When Y_Al-H_i in wurtzite aluminium nitride (P63mc) (charge 0, spin 1/2, about Cs symmetry, nucleus: Al with 4 N at 1.85 to 1.93 Å and 1 H at 2.00 Å, 2.0 Å from the atom with the most spin, mean of 2 alike) is calculated with r²SCAN on HSE06 geometries (remark: this charge is never the stable one; the isotropic part lacks core polarization), the isotropic ²⁷Al hyperfine coupling a is -7.26 MHz and the axial ²⁷Al hyperfine coupling b (A∥ = a + 2b) is 0.64 MHz.
We ran r²SCAN on HSE06 geometries on Hf_Al-V_Al in theta-aluminium oxide (charge +1, spin 3/2, on the Al site with 4 O at a mean 1.77 Å and the Al site with 4 O at a mean 1.77 Å, about Cs symmetry, nucleus: Al with 6 O at 1.81 to 2.01 Å, 3.51 Å from the atom with the most spin) (remark: the ground state is unsure; the isotropic part lacks core polarization) and found that its isotropic ²⁷Al hyperfine coupling a is -7.56 MHz and its axial ²⁷Al hyperfine coupling b (A∥ = a + 2b) is 0.41 MHz.